Computed values

Compound  Space group  Case  Theory  Remark  Result
lutetium sesquitelluride (Lu2Te3)  Fddd, No. 70  (010) slab, film thickness 11.9 Å  WC  doubtful: it includes the strain energy of another functional's geometry  surface energy 0.5 J/m2
CaVB4  P6/mmm  Nb substituting for V, 1 in 4  DFT-r2SCAN  -  density of states within about 0.4 eV of the Fermi energy 0.312 states/eV per atom
Ca5Pd2  C2/c  (001) surface, 3.8 Å film  DFT (LDA)  -  work function φ 2.9 eV
Zr3IrCoNiAl3  P3, No. 143  neutral Ir-on-Al antisite defect, 27-atom supercell  DFT-HSE06  -  density of states within about 0.4 eV of the Fermi energy 0.464 states/eV per atom
Fe14CoSi  Cmmm, No. 65  neutral Fe vacancy (site 1 of 6), 32-atom supercell, elemental reference states  PET-OMat-S (machine-learned potential)  -  E_f 2.2 eV
Y3CuAl3Si2(10-10)  P-62m, No. 189  film thickness 5.9 Å  DFT-PBEsol  -  surface energy 1.4 J/m2
magnesium boronitride (Mg3BN3)  P6_3/m, No. 176  (0001) slab, film thickness 6.7 Å  MVS  -  ionization energy 5.2 eV
ordered Hg0.25Zn0.75Se  Pmn2_1, No. 31  Cd-on-Zn substitution (site 2 of 2), Cd doping level: 4.17%  HISS+SOC  -  theoretical largest Eg near the Fermi energy 1.951 eV; theoretical ε(lowest unoccupied) − ε(highest occupied) 1.951 eV